First-principles data

Compound	Symmetry	System	Theory	Remark	Result	experimental value
cinnabar-type mercury monoxide	-	substitutional Pd impurity at the Hg site, 1 of 12 replaced	DD-r2SCANH	-	calculated widest gap near the Fermi level 1.965 eV; calculated gap between filled and empty levels 1.965 eV	undoped HgO (montroydite, Pnma): band gap = 1.9 eV
W2CoNi	C2/m	-	MACE-MPA-0 (machine-learned potential)	-	volume 14 Å³ per atom	-
TiSi3C4	Cm	-	DFT-PBEsol	-	hole mass (harmonic mean over directions) 1.236 m_e; shear modulus (Hill average) 112.5 GPa; Young's modulus (Hill average) 284.7 GPa; Poisson's ratio (Hill average) 0.266; longitudinal speed of sound in a polycrystal 10.16 km/s	-
Sc5CoAg4(110) surface	P4/mmm	film thickness 4.6 Å	PBEsol+DMFT	-	largest lasting moment of a d shell in the paramagnet 0.133 μB; largest instantaneous moment of a d shell 1.441 μB; mass enhancement of the quasiparticles 1.036	-
Ti2CoIr3	R-3m	-	r2SCAN-L	-	density of states within about 0.4 eV of the Fermi level 1.333 states/eV per atom	-
Al4NPAs2	Pmm2	-	DFT-r2SCAN	-	density of states within about 0.4 eV of the Fermi level 0.026 states/eV per atom	-
scandium orthoarsenate	Cmcm	-	revTPSS	doubtful	hole mass (harmonic mean over directions) 2.722 m_e	-
ScAl4As3Se3	Pmm2	-	DFT-PBEsol	doubtful	mean electron effective mass 0.59 electron masses	-
TaRuPd2	P4/mmm	-	DFT-HSE06	-	density of states within about 0.4 eV of the Fermi level 0.479 states/eV per atom	-
Mo3WRh8	Cm	-	DFT-HSE06	-	density of states within about 0.4 eV of the Fermi level 0.552 states/eV per atom	-
InAl7P4As4	Pm	-	DFT-r2SCAN	-	calculated widest gap near the Fermi level 1.940 eV; calculated gap between filled and empty levels 1.940 eV	-
Sc4AgZn2Al(10-10) surface	R-3m	film thickness 4.1 Å	DFT-r2SCAN	-	work function 3.5 eV	-
CaNi3Si2	P6/mmm	neutral N in an interstitial position, simulation box of 36 atoms	DFT-HSE06	-	density of states within about 0.4 eV of the Fermi level 0.382 states/eV per atom	-
magnesium boronitride	P4/mmm	substitutional Sb impurity at the B site, 1 of 8 replaced	DFT-r2SCAN	-	substitution energy 6.2 eV	-
H2HgNCl	Pmma	sheet, 2 layers	HSE06+D3	-	calculated band gap 2.6 eV	-
Fr3Cu3As2	R-3m	substitutional Sb impurity at the As site, 1 of 8 replaced	DFT-HSE06	-	calculated widest gap near the Fermi level 1.665 eV; calculated gap between filled and empty levels 1.665 eV	-